Calculated properties

Within rev-vdW-DF2, the reaction W((CH3)3CN)2(N(CH3)2)2* → W((CH3)3CN)2(N(CH3)2)* + N(CH3)2* on Si-terminated tetragonal WSi2(112) (remark: the saddle has no imaginary mode on a rigid slab; the surface itself rearranges; the barrier may be too low, as DFT didn't follow the whole path) is found to have a breaking W-N bond distance at the TS of 3.56 Å and a total net Bader charge of the adsorbed species in the TS geometry of -1.05 e.